Computed values

Crystal; Case; Functional; Remark; Adsorption energy of the reactant before it reacts (negative values mean binding) [eV]; net reaction energy including product desorption, from separated reactants to separated products [eV]; Reaction energy to the adsorbed product state, referenced to the separated reactants, before desorption [eV]; Desorption energy of the volatile product [eV]
H-covered 4H-SiC(0001̄); "reaction NH3(g) + H* → NH2* + H2(g) (exchange with a surface group; the two bonds swap partners) at a surface C atom, surface cell area 0.98 nm²"; HSE06-D3(BJ)//r2SCAN+rVV10 with a ωB97M-V cluster correction; not checked against measurements; -0.14; 1.26; 1.20; 0.06